According to r2SCAN+rVV10, a vacuum-separated Hf₀.₅Zr₀.₅O₂ (101) slab containing 3 cation layers and constructed from the monoclinic structure (space group P21/c) (clean surfaces, Hf and Zr occupying alternate lattice planes) (remark: not checked against measurements; the film left that phase as it relaxed, and what it became depends on the search) has a surface excess stress per side of the slab, parallel to the 5.21 Å cell axis (negative if compressive) of 1.82 N/m, a half the slab's total excess 2D stress perpendicular to the 5.21 Å lattice vector (tensile positive) of 1.76 N/m and an absolute excess shear stress per surface along the 5.21 Å lattice vector of 4.39 N/m.